Simulation summary

## Rb2CuMnI6 (Cm)
r2SCAN+U+rVV10 results
current spin polarisation P: 100 %

## Ni₇Ge₄ (P6̄m2, No. 187)
DFT-r2SCAN results
intraband plasma frequency: 4.82 eV
rms Fermi velocity ⟨v_F²⟩^(1/2): 4.02 ×10⁵ m/s
ρ_0λ product: 9.82 ×10⁻¹⁶ Ω m²
lowest Drude plasma frequency: 3.39 eV
highest plasma frequency ω_p in any direction: 5.40 eV
ρλ product along the best axis: 8.15 ×10⁻¹⁶ Ω m²

## SrIrGa3Al (Pmma)
DFT-r2SCAN results
cell volume per atom: 19.5 Å^3/atom

## Cs₂BiSb₂ (Fmmm, No. 69)
r2SCAN shifted to the HSE06 gap + spin-orbit coupling results
long-wavelength limit of the optical refractive index n_∞: 3.31
optical permittivity ε_opt: 11.0
real part of the complex refractive index at 589 nm: 3.16
double refraction at long wavelengths: 1.545
optical birefringence at 589 nm: 1.049
photon energy at which the direct absorption coefficient reaches 1 μm⁻¹: 0.48 eV

## C₁₅H₁₃Br₄NO₄ (P1̄, No. 2)
r2SCAN+rVV10 results
m_h at 6° to [100]: 5.7 m_e
hole mass along an axis tilted 17° from [11̄1̄]: 16 m_e
hole mass along an axis tilted 25° from [011̄]: 42 m_e

## Rb₂SnW₃O₁₂ (C2, No. 5)
r2SCAN shifted to the HSE06 gap results
long-wavelength limit of the optical refractive index n_∞: 1.98
optical permittivity ε_opt: 3.94
real part of the complex refractive index at 589 nm: 2.04
double refraction at long wavelengths: 0.069
optical birefringence at 589 nm: 0.077
reciprocal dispersive power: 25

## La₄Ag₂O (I4/mmm, No. 139)
DFT-r2SCAN results
nearest-neighbour La–O distance: 2.51 Å
nearest-neighbour La–Ag distance: 2.91 Å

## NaSr₂AlP₃ (C2/m, No. 12)
DFT-r2SCAN results
smallest phosphorus–phosphorus separation d_min: 2.27 Å
nearest-neighbour Al–P distance: 2.35 Å
nearest-neighbour Na–P distance: 2.73 Å
nearest-neighbour Sr–P distance: 3.03 Å